{"formula": "ferroelectric orthorhombic hafnium(IV) oxide", "case": "La–Ta complex (La_Hf–Ta_Hf), ground-state structure at each charge state q", "xc": "DD-r²SCAN", "remark": "the supercell may bias an open shell's anisotropy; not checked against measurements", "minimum principal component of the elastic dipole tensor, charge state -1, Fermi level at the valence band maximum (positive for expansion) [eV]": 14.8, "intermediate principal double-force moment of the defect (elastic dipole, positive = expansive), charge -1, Fermi level at the top of the valence band [eV]": 17.3, "P_1 in the -1 charge state for E_F = E_v (elastic dipole principal values ordered P_1 ≥ P_2 ≥ P_3, positive for dilatation of the crystal) [eV]": 26.5}
{"formula": "zinc-blende GaAs", "sg": "F-43m", "case": "Ga on As's site next to Mg on Ga's site, in its lowest form at each charge", "xc": "HSE06 hybrid DFT", "minimum principal component of the elastic dipole tensor, charge state +3, Fermi level at the valence band maximum (positive for expansion) [eV]": 10.6, "intermediate principal double-force moment of the defect (elastic dipole, positive = expansive), charge +3, Fermi level at the top of the valence band [eV]": 10.9, "P_1 in the +3 charge state for E_F = E_v (elastic dipole principal values ordered P_1 ≥ P_2 ≥ P_3, positive for dilatation of the crystal) [eV]": 10.9}
{"formula": "alpha-quartz SiO2", "sg": "P3221", "case": "C on Si's site next to N on O's site, in its lowest form at each charge", "xc": "r2SCAN meta-GGA", "remark": "not checked against measurements", "minimum principal component of the elastic dipole tensor, charge state -1, Fermi level at the valence band maximum (positive for expansion) [eV]": -7.8, "intermediate principal double-force moment of the defect (elastic dipole, positive = expansive), charge -1, Fermi level at the top of the valence band [eV]": -5.3, "P_1 in the -1 charge state for E_F = E_v (elastic dipole principal values ordered P_1 ≥ P_2 ≥ P_3, positive for dilatation of the crystal) [eV]": -2.6}